Computed values

| Formula | Space group | System | Theory | Result |
|---|---|---|---|---|
| TiMoSi | P6̄2m | keeping the TiCoSi lattice | GGA-PBEsol | density of states within about 0.2 eV of the Fermi level 0.872 states/eV per atom |
| L11 PtCu | R-3m | - | MS2 | density of states within about 0.2 eV of the Fermi level 0.429 states/eV per atom; mean Fermi velocity 7.410 10⁵ m/s; energy relative to the P3m1 structure -55.22 meV/atom |